With r2SCAN, we obtain for LaTa2NbN6 (space group P21/c) a formation energy per atom of -1.35 eV/atom.
With r2SCAN, we obtain for monoclinic TiSi₃ (space group #14) a formation energy per atom of -0.34 eV/atom.
Calculations on orthorhombic InZnCu (space group #74) with r²SCAN+rVV10 yield a formation energy per atom of -0.01 eV/atom.
With r2SCAN, we obtain for orthorhombic Y₇B (space group #59) a formation energy per atom of -0.10 eV/atom.
With r²SCAN+U+rVV10, we obtain for tetragonal ZrMnPbO₅ (space group #137) a formation energy per atom of -2.46 eV/atom.
Calculations on Y2IrO5 (space group P-4m2) with r2SCAN yield a formation energy per atom of -2.72 eV/atom.
With r2SCAN, we obtain for monoclinic zirconium(IV) nitride (Zr₃N₄) (space group #12) (spin polarisation off) a formation energy per atom of -1.79 eV/atom.
With r2SCAN, we obtain for AgAlO2 (space group Pna21) a formation energy per atom of -2.10 eV/atom.